DFT results

[r²SCAN's bands fitted to HSE06's (with spin-orbit coupling)] AsCuNa₂ in Cmcm, no. 63: Eg of the adopted band structure in HSE06 with spin-orbit interaction = 1.27 eV
[HSE06, on the structure from r²SCAN+rVV10] CdCsI₃ in P6₃/mmc, no. 194: ε∞ (HSE06) = 3.80